Simulation summary

- wurtzite AlN [P6₃mc], molybdenum substitutional on aluminum (Mo_Al), total spin moment of 2 μB in the +1 charge state and 1 μB in the 0 charge state: HSE (remark: the spin is unsure; such energies were too low in their lab check) vertical PL energy, conduction band electron captured by the defect at q = +1 1.10 eV, optical ionization energy (vertical) for electron detrapping from charge 0 2.59 eV, E_em^vert (h⁺ capture, initial q = 0) 3.00 eV, vertical photoionization energy for hole emission from charge state +1 4.49 eV
- hydroxylated monoclinic ZrO2(-111), with 4.5 bridging OH per nm², surface Zr atom (bonded to 6 O, and to N of the adsorbate; 1.4 Å below the adsorbate-free surface's top heavy atom; one of 2 alike) beside intact adsorbed Hf(NEtMe)4, coverage 0.75 per nm²: r2SCAN+rVV10 (remark: at best metastable, as a reacted form is lower; a bond of the surface opens) length of the shortest zirconium–oxygen bond 2.08 Å, d_max(Zr–O) 2.29 Å, substrate–adsorbate bond distance d(Zr–N) 2.56 Å
- free-standing (010) slab of polar orthorhombic (Pca21) HfO₂ with 6 cation layers, bulk P along [001], H₂O surface density of 4 per 26 Å² on each of the two faces: r2SCAN on r2SCAN+rVV10 geometries (remark: the same calculation in r2SCAN+rVV10 missed its lab check; the bare film is only metastable) adsorption energy per H₂O relative to the bare film (negative if favorable) -1.243 eV
- reaction Rh(CO)* → Rh* + CO* on Si-terminated MnP-type RhSi(011) (axes b < a < c) precovered with 15.2 Si per nm², supercell area of 1.58 nm²: RPBE//rev-vdW-DF2 (remark: the surface itself rearranges; the clean surface was searched harder than the layer; the top lies below the separated reactants or products) change in apparent activation energy relative to the clean surface, both measured from the gas phase -1.04 eV